CHGNet 0.3.0 (machine-learned potential) predicts that ZrNbSi$_{2}$O$_{7}$ (C2) has an arithmetic mean of the Voigt and Reuss shear moduli of 27.15 GPa, a Young's modulus (Voigt–Reuss–Hill average) of 75.56 GPa, a ν$_{H}$ of 0.392, a polycrystalline P-wave velocity of 5.950 km s⁻¹, a transverse elastic wave velocity in the polycrystal of 2.511 km s⁻¹ and an elastic Debye temperature θ$_{D}$ of 365.7 K.
GGA-PBEsol gives TiNbGe (Ima2) (remark: without LO-TO splitting) a top zone-centre optical mode of 330 cm-1.
r²SCAN predicts that CdSbP (C2) (+1.5% uniaxial strain along [100], other dimensions held) (remark: without LO-TO splitting) has a top zone-centre optical mode of 417 cm-1.
PBEsol+SOC gives SnGeMoSiO6 (R3) a magnetic moment of 0.2 Bohr magnetons per atom.